With HSE06 ΔSCF on r²SCAN geometries, we obtain for an In atom (with a share of the trapped electrons; neighbours O at 2.19, 2.25 and 2.28 Å; nearest metal In at 2.80 Å; 1.86 Å from the defect) at an O vacancy (charge 0; the missing O was bonded to 2 In and 1 Ga; nearest metals In at 1.9 Å, In at 1.9 Å, Ga at 3.0 Å, In at 3.1 Å and Ga at 3.5 Å) in InGaZnO4 in the amorphous state (remark: not checked against measurements; a learned potential made the glass) a core-level In 3d binding-energy shift (relative to its element's mean in the defect-free film) of -0.23 eV.